Simulation summary

Formula; Method; Remark; n-type Schottky barrier height [eV]; p-type Schottky barrier height [eV]
tetragonal YSi2(001)/rhombohedral Ba2NF(10-14) contact; r2SCAN+rVV10 with HSE06 band edges; this method failed a lab check: a barrier's change between two metals on one substrate; 0.15; 1.68
cubic ScAl3(111)/cubic K2SiF6(111) contact; r2SCAN+rVV10 with HSE06 band edges; this method failed a lab check: a barrier's change between two metals on one substrate; 4.11; 6.09
tetragonal ZrSiSe(001)/tetragonal CdZnTe2(100) [zincblende (110)] contact; r2SCAN+rVV10 with HSE06 band edges; this method failed a lab check: a barrier's change between two metals on one substrate; 1.06; 0.47
monolayer InSe supported on Ru(11-20); r2SCAN+rVV10 with HSE06 band edges; "the sheet didn't stay whole; this method failed a lab check: a barrier's change between two contacts, against spectra"; 0.987; 1.425
Pa-3 CuS2(110) on R3c BiFeO3(11-20); r2SCAN+rVV10 with HSE06 band edges; this method failed a lab check: a barrier's change between two metals on one substrate; 1.49; 1.89
interface between Ca2N and CdTe(001); r2SCAN with HSE06 band edges; this method failed its lab check; -0.10; 1.34
monoclinic TaTe2(20-1)/hexagonal WSe2(0001) contact; r2SCAN+rVV10 with HSE06 band edges; this method failed a lab check: a barrier's change between two metals on one substrate; 1.07; 0.35
tetragonal MoSi2(110)/cubic AlAs(110) contact; r2SCAN+rVV10 with HSE06 band edges; this method failed a lab check: a barrier's change between two metals on one substrate; 1.05; 0.93
Ti3Pt on ZnSe(110); r2SCAN with HSE06 band edges; this method failed its lab check; 0.54; 1.75
monolayer HfS2 on TaS2; r2SCAN+rVV10 with HSE06 band edges; this method failed a lab check: a barrier's change between two contacts, against spectra; 1.178; 0.875
P6322 Ni3N(0001) on P-3m1 SrMg2Sb2(0001); r2SCAN+rVV10 with HSE06 band edges; this method failed a lab check: a barrier's change between two metals on one substrate; 0.36; 0.94
interface between TiRh3 and F-terminated diamond(001); r2SCAN with HSE06 band edges; this method failed its lab check; 0.95; 4.34
hexagonal C(0001)/trigonal La2O3(0001) contact; r2SCAN+rVV10 with HSE06 band edges; this method failed a lab check: a barrier's change between two metals on one substrate; 3.95; 1.33
interface between VRh3 and diamond(001); r2SCAN with HSE06 band edges; this method failed its lab check; 4.20; 1.10
Sc3Si5 on Si(001), with segregated Mo; r2SCAN with HSE06 band edges; this method failed its lab check; 0.03; 1.09
rhombohedral LiPb(10-11)/tetragonal MgF2(100) contact; r2SCAN+rVV10 with HSE06 band edges; this method failed a lab check: a barrier's change between two metals on one substrate; 1.15; 8.49